Simulation summary

a mean-field microkinetic model on RPBE//rev-vdW-DF2 (worse than guessing on published processes) run on thermal ALD of Ru on Ru(0001) from Ru(CH2CHCHCH2)(PhEt), then H2O, doses: 10 Pa for 2 s then 100 Pa for 10 s, with 5 s purges, PhEt: ethylbenzene (remark: this model missed its lab check; the precursor already loosens a ligand as it lands; the model has no sink for the precursor's carbon, so any that stays limits growth; no growth of Ru, with solid C favoured; that may be false, as this functional puts deposition too far uphill) finished: net Ru atom uptake per ALD cycle at 300 °C = 0.11 atoms/nm²